Formula; System; Theory; Remark; C_Q(¹⁷O) [MHz]
low-density amorphous InGaZnO4 (5.53 g/cm³); "O atom (bonded to 3 In; 3.80 Å from the defect) at an O vacancy holding two H (charge +2; as one H on metal and a hydroxyl; the missing O was bonded to 1 In, 1 Ga and 1 Zn; nearest metals Zn at 1.9 Å, In at 2.1 Å, Ga at 2.7 Å, Zn at 3.4 Å and Zn at 3.4 Å)"; HSE06 on r2SCAN geometries; "such values missed their lab check; a learned potential made the glass"; 4.75